Calculated properties

1. Mg<sub>5</sub>ZnO<sub>6</sub> (space group C2/m), N at the O position (next to 5 Mg and 1 Zn), 16.7% N: PBE+D3 (remark: doubtful: the moment doesn't fit the electron count, so bands are partly filled on this k-mesh) net μ<sub>spin</sub> per cell 0.778 μB, largest single-site spin moment (m<sub>max</sub>) 0.463 μB
2. MgSiO3 (space group R3c), neutral Mg vacancy, 40-atom cell: r²SCAN net μ<sub>spin</sub> per cell 2 μB, largest single-site spin moment (m<sub>max</sub>) 0.270 μB
3. TiSiC<sub>2</sub> (space group P3m1), N at the C position (next to 1 Si and 3 Ti), under -1.5% of biaxial strain in the (0001) plane (on the ordered crystal's own axes), 1 in 16: DFT-LDA (remark: doubtful) net μ<sub>spin</sub> per cell 0.478 μB, largest single-site spin moment (m<sub>max</sub>) 0.080 μB
4. SnSi5N8 (space group Pm), O substituting for N (site 4 of 8), 6.25% O: r²SCAN net μ<sub>spin</sub> per cell 0.999 μB, largest single-site spin moment (m<sub>max</sub>) 0.271 μB
5. CsCu<sub>2</sub>I<sub>3</sub> (space group Cmcm), Te at the I position (5-fold site), 1 in 12: r²SCAN+D3(BJ) net μ<sub>spin</sub> per cell 1 μB, largest single-site spin moment (m<sub>max</sub>) 0.177 μB
6. alpha-GaF<sub>3</sub>, vanadium at the Ga position, 1 in 8: DFT-LDA net μ<sub>spin</sub> per cell 2 μB, largest single-site spin moment (m<sub>max</sub>) 1.996 μB
7. ilmenite-type MgTiO<sub>3</sub>, P at the O position, 8.33% P: WC net μ<sub>spin</sub> per cell 1 μB, largest single-site spin moment (m<sub>max</sub>) 0.606 μB
8. CoAgAl<sub>2</sub> (space group P4/mmm), Ni at the Co position, under -3% of biaxial strain in the (001) plane (on the ordered crystal's own axes), 25% Ni: SCAN (remark: doubtful) net μ<sub>spin</sub> per cell 2.01 μB
9. PbI<sub>2</sub>, Tl at the Pb position in a sheet, 1 in 12: DFT-LDA net μ<sub>spin</sub> per cell 1 μB, largest single-site spin moment (m<sub>max</sub>) 0.165 μB
10. GaAlAs<sub>2</sub> (space group P1), neutral Ga vacancy (site 1 of 2), 32-atom cell: GGA-PBEsol (remark: doubtful) net μ<sub>spin</sub> per cell 0.022 μB, largest single-site spin moment (m<sub>max</sub>) 0.002 μB
11. Zr<sub>3</sub>TiO<sub>8</sub> (space group Fmm2), Cl at the O position (3-fold site), 1 in 16: r²SCAN net μ<sub>spin</sub> per cell 1 μB, largest single-site spin moment (m<sub>max</sub>) 0.859 μB
12. Hf<sub>2</sub>ZrTiS<sub>8</sub> (space group P2/m), neutral Hf vacancy (site 2 of 2), 24-atom cell: PBE+D3(BJ) (remark: doubtful: the moment doesn't fit the electron count, so bands are partly filled on this k-mesh) net μ<sub>spin</sub> per cell 2.468 μB, largest single-site spin moment (m<sub>max</sub>) 0.255 μB
13. CsRb<sub>3</sub>H<sub>4</sub> (space group Pm-3m), neutral H interstitial, 32-atom cell: GGA-PBEsol net μ<sub>spin</sub> per cell 1 μB, largest single-site spin moment (m<sub>max</sub>) 0.018 μB
14. Li<sub>4</sub>H<sub>3</sub>ZnN<sub>3</sub> (space group Imm2), C at the N position (site 1 of 2), 16.7% C: r²SCAN net μ<sub>spin</sub> per cell 1 μB, largest single-site spin moment (m<sub>max</sub>) 0.150 μB
15. Ge<sub>2</sub>As<sub>2</sub>Te<sub>5</sub> (space group P-3m1), neutral Ge-on-As antisite defect, 36-atom cell: PBEsol0 (remark: doubtful) net μ<sub>spin</sub> per cell 0.498 μB, largest single-site spin moment (m<sub>max</sub>) 0.040 μB
16. Ba<sub>2</sub>ZrTiO<sub>6</sub> (space group Fm-3m), Nb at the Ti position, 1 in 4: PBE+U (remark: doubtful) net μ<sub>spin</sub> per cell 0.002 μB, largest single-site spin moment (m<sub>max</sub>) 0.000 μB